| crystal | space group | case | theory | result |
|---|---|---|---|---|
| SrMn2BiO6 | No. 107 | moments aligned ferromagnetically | DFT-PBEsol | density of states within about 0.2 eV of the Fermi level 0.121 states/eV per atom; spin polarisation near the Fermi level 93.32 %; largest spin moment on one atom 3.146 μB |
| RhGe | Pnma | +0.8% uniaxial strain along [100] | DFT-PBEsol | density of states within about 0.2 eV of the Fermi level 0.429 states/eV per atom; energy relative to the unstrained cell 0.502 meV/atom; uniaxial stress, positive in tension 1.571 GPa |